DFT results

Task: estimate the r²SCAN result for Ta7Cr (space group R-3m).
Answer: shear elastic modulus 70 GPa and E-modulus 186 GPa

Q: What does r²SCAN give for cubic antiperovskite Ba3SnO?
A: The shear elastic modulus is 28 GPa and the E-modulus is 68 GPa.